DFT results

Task: estimate the r2SCAN meta-GGA result for Sn2Ba2O5Te (space group I422, no. 97) (at 2 gigapascals).
Answer: volume per atom 17.5 Å^3/atom

Q: What does r2SCAN meta-GGA give for Si5Ge4Sn (space group R3m, no. 160)?
A: The near-Fermi-level density of states (DOS, window half-width ≈ 0.2 eV) is 0.067 states/eV per atom.